Calculated properties

r2SCAN gives Ba2 La2 O5 (Pnma) a net spin moment of 0.00 μ_B/atom.
r²SCAN+rVV10 gives In2 Sc1 (Cmmm) a net spin moment of 0.00 μ_B/atom.
HSEsol gives Cu6 S42 Si5 Ti1 Y18 (R3) a net spin moment of 0.00 μ_B/atom.
r2SCAN predicts that Bi2 Cu1 K1 S4 (Cmc2₁) has a net spin moment of 0.00 μ_B/atom.
r2SCAN predicts that Ba2 In1 (Pnma) (remark: the magnetic order is undecided) has a net spin moment of 0.17 μ_B/atom.
LDA gives VMo5 (Cmmm) a net spin moment of 0.00 μ_B/atom.
r2SCAN gives Fe5 Ti1 (Cmmm) a net spin moment of 1.74 μ_B/atom.
r2SCAN gives Ir4 Mn1 V3 (Cmmm) a net spin moment of 0.06 μ_B/atom.